Computed values

MgLaNi2As2 (space group C2/m), Cd substituting for Mg, 1 in 4; HSE06; D(E) averaged from about 0.4 eV below to about 0.4 eV above E_F: 0.368 states/eV per atom
Hf6O (space group R-3), V substituting for Hf, 1 in 24; N12; D(E) averaged from about 0.4 eV below to about 0.4 eV above E_F: 0.706 states/eV per atom